Simulation summary

At the DFT-r2SCAN level, Cs2HgI [No. 63] (lattice fixed to that of Cs2HgBr) shows a lowest optical phonon at the zone centre (negative if imaginary) of 11.21 cm⁻¹.
At the DFT-r2SCAN level, AlBP2 [No. 156] shows a lattice constant a of 3.509 Å, a lattice constant c of 5.987 Å, a density of 2.595 g/cm³, a mean distance to the nearest neighbour of 2.088 Å, a shortest distance from Al to its first shell of neighbours of 2.260 Å and a longest distance from Al to its first shell of neighbours of 2.374 Å.